Computed values

Crystal	Symmetry	Method	Calculated electronic band gap [eV]
PtSnV2Se8	C2/m	PBEsol+DMFT	0.00